Simulation summary

LaMg3Rh8 in R3m was studied in r²SCAN, where its EFG tensor eigenvalue V<sub>zz</sub> for La equals -0.19 ×10²¹ V/m², its La-site field-gradient asymmetry parameter equals 0.00, its La quadrupolar coupling constant C<sub>Q</sub> (absolute value) equals 0.930 MHz and its highest nuclear quadrupole resonance frequency of lanthanum equals 0.199 MHz.